Calculated properties

We ran r2SCAN on Pd2PtNi3Ge2Si [Pm] (remark: doubtful: it includes the strain energy of another functional's geometry) and found that its alloy formation enthalpy from the Pm parent compounds Pt3Ni3Ge2Si and Pd3Ni3Ge2Si is -14.55 meV/atom.